First-principles data

compound & symmetry & functional & energy at which direct absorption first reaches 1 per micrometre [eV] & calculated onset–gap separation (E_onset − E_gap) [eV] & energy at which direct absorption first reaches 10 per micrometre [eV] & absorption coefficient at 589 nm from direct transitions [per μm] & theoretical maximum power conversion efficiency of a 0.5 μm thick solar cell from direct absorption [%] \\
\hline
orthorhombic Tl₂RbF₃ & Pmc2₁ & r²SCAN+rVV10 shifted to the HSE06 gap & 3.80 & 0.62 & 4.22 & 0.00 & 0.8 \\
monoclinic C₈H₂Cl₅N & P2₁/m & r²SCAN+rVV10 shifted to the HSE06 gap & 3.73 & 0.26 & 3.99 & 0.00 & 0.7 \\
rhombohedral LaTl₂RbCl₆ & R3 & r²SCAN shifted to the HSE06 gap with spin–orbit coupling & 5.31 & 0.26 & 5.39 & 0.00 & 0.0 \\
monoclinic RbBaSiO₄H & P2₁ & r²SCAN shifted to the HSE06 gap & 6.43 & 0.87 & 7.07 & 0.00 & 0.0 \\
triclinic BiLaCaBaO₆ & P1̄ & r²SCAN shifted to the HSE06 gap & 3.95 & 0.52 & 4.16 & 0.00 & 0.1 \\
triclinic Tl₂I₃O₉ & P1̄ & r²SCAN shifted to the HSE06 gap & 3.20 & 0.24 & 4.04 & 0.00 & 2.6 \\
monoclinic Y₂Ge₂O₇ & C2/m & r²SCAN shifted to the HSE06 gap & 6.01 & 0.11 & 6.87 & 0.00 & 0.0 \\
BaEuH2Br2 & P4mm & r²SCAN shifted to the HSE06 gap & 3.14 & 0.30 & 4.11 & 0.00 & 3.8 \\